DFT results

K2W(O2)4 (space group R-3c) by r2SCANh (remark: without LO-TO splitting) => top optical phonon 959 cm⁻¹
CdCu$_2$S$_2$Se$_2$Si (space group C2, no. 5) by r²SCAN => electronic permittivity 7.55, lowest optical vibration at Γ 54 cm⁻¹, highest vibration at Γ, with the longitudinal shift 509 cm⁻¹
Al$_2$InN$_3$ (space group Cmc2$_1$, no. 36) by DD-RSH-CAM with spin-orbit coupling => calculated band gap 4.05 eV
Mn$_3$NZn antiperovskite by r²SCAN => largest atomic moment 3.02 μB, magnetisation 0.00 T, size of the spin polarisation at Fermi level 0.00 %, lead of parallel spins over the best other order -23 meV per magnetic atom [observed: ordered moment = 0.617 μB (cubic, for Mn, 4.2 K, Mn I site)]